With DFT-r2SCAN, we obtain for the (010) surface of In2AlP3 [Cm] (18.3 Å film) an E_vac − E_CBM of 4.15 eV.

With DFT-r2SCAN, we obtain for CoGe₄Pt₂ [C2/m, #12] an enthalpy of formation of -0.27 eV/atom.

Calculations on Cuᵢ⁰ in AuLaO₃ [P2₁/m, #11] (30-site supercell, all Δμ = 0 relative to the elemental phases) with DFT (LDA) (remark: doubtful: it includes the strain energy of another functional's geometry) yield a formation energy E_f of 1.76 eV.

With DFT-r2SCAN, we obtain for Ge_{Co}⁰ in Co₃Ga₃Ge [R3̄m, #166] (28-atom supercell) a density of states within about 0.4 eV of the Fermi energy of 0.427 states/eV per atom, a spin polarization ratio near the Fermi energy of -0.41 %, a total spin magnetic moment of the cell of 5.143 Bohr magnetons and a highest spin moment of any atom of 0.685 Bohr magnetons.

With DFT-PBEsol, we obtain for As₂SSc₃ [C2/c, #15] an enthalpy of formation of -1.63 eV/atom.

Calculations on Ca6HfSe5S3 [Fmm2] with LAK (remark: doubtful: it includes the strain energy of another functional's geometry) yield an enthalpy of formation of -2.16 eV/atom.

With DFT-HSE06, we obtain for a (100)-oriented surface of MgSSe₂Zn₂ [I4̄m2, #119] (7.9 Å thick film) an E_vac − E_CBM of 3.35 eV.

Calculations on MgCd2Hg2Te5 [R3m] with DFT-r2SCAN yield a theoretical band gap of 0.44 eV.

With DFT-PBEsol, we obtain for CrFe₅Pd₂ [I4/mmm, #139] (remark: doubtful) a magnetization M of 0.97 μB per atom.

With DFT-r2SCAN, we obtain for a (112̄0)-oriented surface of ClCoHO [P6₃mc, #186] (8.2 Å thick film) an ionisation energy of 5.93 eV.

With DFT-HSE06, we obtain for a (101̄0)-oriented surface of In₅Sn [R32, #155] (9.9 Å thick film) (remark: doubtful: it includes the strain energy of another functional's geometry) a surface energy γ of 0.31 J/m2.

Calculations on AgAl₃Ge₂Y₃ [P6̄2m, #189] with DFT-PBEsol yield an elastic constant C33 of 164.0 GPa, an elastic constant C44 of 75.20 GPa, a Poisson's ratio (Hill) of 0.256, a speed of sound (longitudinal, polycrystalline) of 5.302 km/s, a v_t (polycrystal) of 3.035 km/s and an elastic-constant Debye temperature T_D of 370.7 K.

Calculations on CoFeNi₅Pt [P4/mmm, #123] with N12 yield a density of states within about 0.4 eV of the Fermi energy of 1.214 states/eV per atom, a spin polarization ratio near the Fermi energy of -52.55 % and a highest spin moment of any atom of 2.714 Bohr magnetons.

Calculations on a (112̄0)-oriented surface of AlBiS₂ [R3̄m, #166] (10.5 Å thick film) with DFT-HSE06 yield a theoretical smallest direct gap of 1.181 eV.

With DFT-PBEsol, we obtain for Sb_{Te} (10-fold site) in La₂STe₂ [Cmc2₁, #36] (1 out of 12) a substitutional energy of 1.90 eV.

Calculations on a (001)-oriented surface of bismuth oxyselenide (Bi₂O₂Se) [C2/c, #15] (5.7 Å thick film) with DFT-HSE06 yield a surface energy γ of 0.29 J/m2.

With HSEsol, we obtain for a (110)-oriented surface of Ga₂PdRu [P4/mmm, #123] (4.3 Å thick film) a theoretical band gap of 0.00 eV.

With HISS, we obtain for Vac_{Sn}⁰ (6-fold site) in AuPd₂Sn₄ [R3̄m, #166] (28-atom supercell) a density of states within about 0.4 eV of the Fermi energy of 0.303 states/eV per atom.

Calculations on a (110)-oriented surface of Pt₃Sb₂ [Ibam, #72] (16.7 Å thick film) with DFT-r2SCAN yield a surface energy γ of 1.39 J/m2.

Calculations on Vac_{Zr}⁰ in L21 Fe₂SiZr (32-atom supercell) with LDA (VWN) (remark: doubtful: the moment doesn't fit the electron count, so bands are partly filled on this k-mesh) yield a theoretical HOMO-LUMO energy gap ΔE_HL of 0.000 eV.

With DFT-HSE06, we obtain for a (101̄0)-oriented surface of Al₃PtSi₂Y₃ [P6̄2m, #189] (11.8 Å thick film) a theoretical band gap of 0.00 eV.

With vdW-DF-C09, we obtain for Si substituting for P in AgZnPO4 [I-4] (1 in 5) (remark: doubtful: it includes the strain energy of another functional's geometry) a substitutional energy of 0.02 eV.

Calculations on a neutral Zn-on-Pd antisite (site 1 of 2) in Pd3Zn2O8 [C2/m] (26-atom cell, from the pure elements) with DFT-r2SCAN yield a formation energy E_f of -0.16 eV.

With PET-OMAD-S (machine-learned potential), we obtain for Vac_{Ag}⁰ (4-fold site) in Ag₄BaMg₂Zn [R3̄m, #166] (32-site supercell, all Δμ = 0 relative to the elemental phases) a formation energy E_f of 0.30 eV.

With MS1, we obtain for a neutral N vacancy (next to 3 In and 1 Sc) in ScIn4AlN6 [C2] (36-atom cell) (remark: doubtful: the moment doesn't fit the electron count, so bands are partly filled on this k-mesh) a total spin magnetic moment of the cell of 0.805 Bohr magnetons and a highest spin moment of any atom of 0.116 Bohr magnetons.

With PET-MAD-S 1.6 (machine-learned potential), we obtain for a (112̄0)-oriented surface of lead metastannate (PbSnO₃) [R3̄c, #167] (11.6 Å thick film) a surface energy γ of 1.18 J/m2.

Calculations on a (110)-oriented surface of CoGa₂Ru [Fm3̄m, #225] (4.1 Å thick film) with DFT-r2SCAN yield a magnetization M of 0.55 μB per atom.

With DFT-PBEsol, we obtain for Vac_{Ni}⁰ (next to 2 Ag, 7 Co and 3 Ni) in AgCo₄Ni₃ [P2/m, #10] (32-site supercell, all Δμ = 0 relative to the elemental phases) a formation energy E_f of 1.68 eV.

With DFT-PBEsol, we obtain for a (100)-oriented surface of InNi₂Np₂ [P4/mbm, #127] (7.0 Å thick film) (remark: not the ground state) a surface energy γ of 1.61 J/m2.

With rev-vdW-DF2, we obtain for CsCl-type AlIr a density of states within about 0.4 eV of the Fermi energy of 0.388 states/eV per atom.

With M06-SX, we obtain for Sc_{Sr} in H₄MgSr [Cmc2₁, #36] (1 out of 8) a theoretical largest energy gap near the Fermi level of 2.882 eV, a theoretical HOMO-LUMO energy gap ΔE_HL of 0.970 eV, a total spin magnetic moment of the cell of 1 Bohr magnetons and a highest spin moment of any atom of 0.454 Bohr magnetons.

Calculations on Baᵢ⁰ in AgBa₈Rh₃ [R3̄m, #166] (24-site supercell, all Δμ = 0 relative to the elemental phases) with MS0 (remark: doubtful: it includes the strain energy of another functional's geometry) yield a formation energy E_f of 0.97 eV.